TiNiPdIn in F-43m was studied in DFT-r2SCAN, where its modulus of rigidity equals 35.3 GPa, its E equals 98.5 GPa, its Poisson's coefficient ν equals 0.40, its theoretical density equals 8.91 g/cm3, its hydrostatic bulk modulus equals 159 GPa and its universal elastic anisotropy index equals 2.8. Within DFT-r2SCAN, NbPdS2 in P63/mmc is found to have a modulus of rigidity of 46.6 GPa, an E of 123 GPa, a Poisson's coefficient ν of 0.32, a theoretical density of 6.09 g/cm3, a hydrostatic bulk modulus of 101 GPa and a universal elastic anisotropy index of 2.5.